Computed values

Calculations on Se(Ru) in B20 RuSi (1 out of 16) with DFT-r2SCAN yield a substitution energy E_sub of 4.36 eV. With DFT-r2SCAN, we obtain for P(S) (site 3 of 5) in Zr3Ti2S10 (#2) (1 out of 20) (remark: doubtful: it includes the strain energy of another functional's geometry) a substitution energy E_sub of 2.84 eV. With DFT-PBEsol, we obtain for Ga(As) in Y6MnAs2 (#157) (1 out of 6) a substitution energy E_sub of 1.62 eV. With DFT-r2SCAN, we obtain for Mg(Ti) in MAX-phase Ti2GaC (1 out of 16) a substitution energy E_sub of 2.40 eV. With MS-B86bl, we obtain for Cd substituting for V in C15 TaV2 (Fd-3m) (1 in 16) (remark: doubtful: it includes the strain energy of another functional's geometry) a substitution energy E_sub of 1.20 eV. With DFT-PBEsol, we obtain for In substituting for Po in Rb2PoBr6 (Fm-3m) (1 in 4) (remark: doubtful: the cell isn't fully relaxed) a substitution energy E_sub of -0.03 eV. Calculations on Zn(Ga) (next to 2 As and 2 Bi) in Ga4As3Bi (#5) (1 out of 24) with DFT-HSE06 (remark: doubtful: it includes the strain energy of another functional's geometry) yield a substitution energy E_sub of 0.41 eV. With r2SCAN+SOC, we obtain for Li(Cu) (next to 10 Cu and 2 Rh) in RhCu8 (#139) (1 out of 24) (remark: doubtful: it includes the strain energy of another functional's geometry) a substitution energy E_sub of -0.17 eV. Calculations on Bi(Sn) (site 1 of 2) in ZrSnS4 (#1) (1 out of 4) with HSE06+D3(BJ) yield a substitution energy E_sub of 1.30 eV. With DFT-HSE06, we obtain for Si substituting for Mg in geikielite (MgTiO3) (R-3) (1 in 8) a substitution energy E_sub of 3.54 eV. With BLYP, we obtain for Al(Ga) (next to 8 Ga and 4 Hf) in HfZrGa6 (#123) (1 out of 24) (remark: doubtful: it includes the strain energy of another functional's geometry) a substitution energy E_sub of -0.28 eV. With SevenNet-0 (machine-learned potential), we obtain for I(Te) (next to 3 Cu and 1 Ga) in CuGaTe2 (#156) (1 out of 18) a substitution energy E_sub of -0.07 eV.